DFT results

RPBE on rescaled r2SCAN geometries gives decohesion at a (100) layer of iridium atoms substituting for molybdenum in Mo (space group Im-3m, No. 229) (iridium sheet concentration 2.52/nm², equivalent to 1 in every 4 primitive planar cells, neutral supercell, split at an interlayer distance of 1.58 Å) (remark: the same calculation in r2SCAN missed its lab check; may be of another magnetic state) a change in the relaxed work of separation per Ir atom (its segregation energy from the crystal to the new surface, negative if it embrittles) of -1.53 eV and a relative change in the relaxed work of separation (from the pure crystal's) of -10.2 %.
r2SCAN on rescaled PBEsol geometries predicts that decohesion at a (0001) layer of iridium atoms substituting for cobalt in Co (space group P63/mmc, No. 194) (iridium sheet concentration 4.78/nm², equivalent to 1 in every 4 primitive planar cells, neutral supercell, split at an interlayer distance of 1.98 Å) (remark: the same calculation in PBEsol missed its lab check) has a change in the relaxed work of separation per Ir atom (its segregation energy from the crystal to the new surface, negative if it embrittles) of -0.20 eV and a relative change in the relaxed work of separation (from the pure crystal's) of -3.4 %.